When a defect pair of a Si dopant on an Al site and a Mg dopant on an Al site in alpha-aluminum oxide (charge +1, spin 1/2, about C1 symmetry, nucleus: Al with 6 O at 1.83 to 2.05 Å, 2.05 Å from the atom with the most spin) is calculated with HSE06, the ²⁷Al nuclear quadrupole coupling constant (NQCC) is 3.47 MHz, the quadrupole asymmetry parameter is 0.66, the Voronoi spin population of the atom is -0.005 electrons, the local s-channel spin population (PAW-sphere projection) is -0.001 electrons, the l = 1 component of the spin population in the atom's PAW sphere is -0.002 electrons and the integrated d spin density inside the atomic PAW sphere is -0.001 electrons.
When an Os dopant on an Al site in AlN (aluminum nitride) (charge -2, spin 3/2, about C3v symmetry, nucleus: Al with 4 N at 1.82 to 1.93 Å, 2.84 Å from the atom with the most spin, mean of 3 alike) is calculated with r2SCAN on HSE06 geometries, the ²⁷Al nuclear quadrupole coupling constant (NQCC) is -6.01 MHz and the Voronoi spin population of the atom is 0.029 electrons.
We ran DD-PBE0 on HSE06 geometries on a defect pair of an Al dopant on a Si site and an Al dopant on a Si site in sinoite (disilicon dinitride oxide) (charge -1, spin 1/2, about C1 symmetry, nucleus: Al with 1 O at 1.70 Å and 3 N at 1.81 to 1.87 Å, part of the defect, 1.87 Å from the atom with the most spin) and found that its ²⁷Al nuclear quadrupole coupling constant (NQCC) is 6.82 MHz and its Voronoi spin population of the atom is -0.001 electrons.
When a defect pair of a Sc dopant on a Hf site and an Al dopant on a Hf site in monoclinic hafnia [P2₁/c] (charge -1, spin 1/2, about C1 symmetry, nucleus: Al with 6 O at 1.84 to 2.18 Å, part of the defect, 1.87 Å from the atom with the most spin) is calculated with PBEsol on HSE06 geometries (remark: this charge is never the stable one), the ²⁷Al nuclear quadrupole coupling constant (NQCC) is -4.53 MHz and the Voronoi spin population of the atom is -0.004 electrons.